DFT results

According to r2SCAN+rVV10, the (130) surface of CsLaCuTe3 in Cmcm has a workfunction of 4.75 eV. According to DFT-r2SCAN, YTa2NbO6 in Ama2, orthorhombic has a heat of formation of -2.98 eV per atom. According to DFT-r2SCAN, SiAs in P21/m, monoclinic has a magnetic moment per atom of 0.00 μB per atom. According to DFT-PBEsol, ScBeSi in P63/mmc has a ρ_ph(300 K) along the most conductive axis of 15.86 uOhm cm, a ratio of the largest to the smallest principal resistivity of 1.12, a phonon-limited electrical resistivity at 77 K from the Ziman formula of 1.18 uOhm cm, a phonon-limited TCR at room temperature of 0.429 % per K, an electron momentum relaxation time at room temperature (Drude model) of 13.2 fs and a PBEsol plasma energy of 4.75 eV. At the r2SCAN+rVV10 level, rock salt PrAs shows a heat of formation of -1.78 eV per atom. Experimentally, it has a formation enthalpy of -73.4 kcal/mol (NaCl structure). At the DFT-r2SCAN level, GaAl2N3 in P63mc, hexagonal (temperature: 300) shows a lattice thermal conductivity along the c axis at room temperature (BTE, r2SCAN) of 96.59 W m-1 K-1. According to AMSET (r2SCAN's bands fitted to HSE06's, with spin-orbit coupling), AlGeO2N in Cc (temperature: 300, bands: hse06, carriers: electrons, doping: 19) has an electron mobility at room temperature (AMSET) of 137 cm² V⁻¹ s⁻¹, an electron mobility μ_e at room temperature along the second-highest-mobility axis (AMSET) of 135 cm² V⁻¹ s⁻¹, a relative contribution of polar optical phonons to electron scattering in the pure crystal at room temperature of 68 %, a polar optical phonon scattering rate of electrons in the pure crystal at room temperature of 23.7 per ps, an AMSET-calculated mobility at room temperature for an electron concentration of 10¹⁹ cm⁻³ of 120 cm² V⁻¹ s⁻¹ and an electrical conductivity at an electron concentration of 10¹⁹ cm⁻³ and 300 K (AMSET) of 191 S/cm. At the DFT-r2SCAN level, ordered CeTa1.5Nb1.5Se3S3 in P-62m, hexagonal (remark: the magnetic order is undecided) shows a magnetic moment per atom of 0.10 μB per atom. According to DFT-r2SCAN, AlWO4 in Immm, orthorhombic (temperature: 300) has a lattice thermal conductivity along the c axis at room temperature (BTE, r2SCAN) of 31.45 W m-1 K-1. According to the bands' velocities (r2SCAN, with PBEsol's spin-orbit correction), In2Te in P-3m1, trigonal (spin-orbit: if heavy) has a plasma frequency (r2SCAN, with any SOC correction) of 4.44 eV. At the AMSET without the carriers' screening of phonons (r2SCAN's bands fitted to HSE06's, with spin-orbit coupling) level, MgAs2Te2Se2 in R-3m, rhombohedral shows a relative contribution of polar optical phonons to electron scattering in the pure crystal at room temperature of 93 %, an AMSET n-type PF_best/PF_worst at room temperature and the optimal doping for the best axis of 288.8, a maximum n-type power factor along the best axis at room temperature (AMSET) of 5.1 μW/(cm K²), an electrical conductivity at an electron concentration of 10¹⁹ cm⁻³ and 300 K (AMSET) of 246 S/cm and an AMSET-calculated mobility at room temperature for an electron concentration of 10¹⁹ cm⁻³ of 153 cm² V⁻¹ s⁻¹. According to r2SCAN+D4, Si8Sb6As8Te9 in P312, trigonal has a volume of 28.9 Å³ per atom. According to DFT-r2SCAN, MgCo2O4 in P4122, tetragonal has a mean free path above which phonons carry half of the heat at room temperature (Boltzmann transport, r²SCAN) of 151.8 nm, a τ_4ph⁻¹/τ_tot⁻¹ for heat-carrying modes (r2SCAN-BTE, T = 300 K) of 3.5 % and a r2SCAN-calculated κ_ph/CLTE at room temperature of 5.20 MW/m. According to DFT-r2SCAN, the (201) TbScSe2 surface in C2/m, monoclinic has a workfunction of 3.16 eV. According to AMSET without the carriers' screening of phonons (r2SCAN's bands fitted to HSE06's, with spin-orbit coupling), Tl2CaSe2 in R-3m, rhombohedral (temperature: 600, bands: hse06, carriers: electrons, doping: 19) has an electron mobility at 600 K (AMSET) of 5 cm² V⁻¹ s⁻¹, an electron mobility μ_e at 600 K along the second-highest-mobility axis (AMSET) of 5 cm² V⁻¹ s⁻¹, a relative contribution of polar optical phonons to electron scattering in the pure crystal at 600 K of 84 %, a polar optical phonon scattering rate of electrons in the pure crystal at 600 K of 318.5 per ps, an AMSET-calculated mobility at 600 K for an electron concentration of 10¹⁹ cm⁻³ of 5 cm² V⁻¹ s⁻¹ and an electrical conductivity at an electron concentration of 10¹⁹ cm⁻³ and 600 K (AMSET) of 8 S/cm. According to DFT-r2SCAN, CoFe2Te3 in Pmmn has a site magnetic moment (max.) of 3.15 μB, a net magnetization of 0.00 T and an energy of the lowest non-ferromagnetic order relative to the ferromagnetic state of -85 meV per magnetic atom. At the HSE06+D3 level, ZnCl2 in P-3m1, trigonal shows a heat of formation of -1.33 eV per atom. In experiments on ZnCl2 (phase not stated), the formation enthalpy is -415 kJ/mol (298 K). At the Meep, on r2SCAN level, La2NiS in Cmcm, orthorhombic shows a wire-grid polarizer extinction ratio at 248 nm of 20.8 dB and a WGP transmission T (λ = 248 nm) of 45 %. According to G0W0 with spin-orbit coupling, In7As5S3 in Cm, monoclinic has a computed VBM–CBM gap of 0.96 eV. At the DFT-r2SCAN level, AlGeBO5 in Pnnm, orthorhombic shows a computed minimum direct band gap of 4.13 eV. According to r2SCAN+rVV10, La4Mg2N4S in P-3m1, trigonal has a volume of 17.6 Å³ per atom. According to DFT-HSE06, Rb7Na3Er4(IO3)F21 in R3m, rhombohedral (remark: 4f levels left out) has a computed minimum direct band gap of 6.46 eV. According to r2SCAN+rVV10, LaMg2Sb2 in P-3m1, trigonal has a magnetic moment per atom of 0.00 μB per atom. At the r2SCAN+rVV10 level, RhAsS in P213, cubic shows a heat of formation of -0.76 eV per atom.